DFT results

According to RPBE on r2SCAN geometries, Al on Hf's site in amorphous Hf41Si11N48 (mean over sites) (remark: not checked against measurements; a learned potential made the glass; some hops differ from the host atom's; sites were chosen for an easy hop of the host's atom) has a defect-pair binding energy with a neighbouring V_Hf (positive: attractive, negative: repulsive) of -0.26 eV.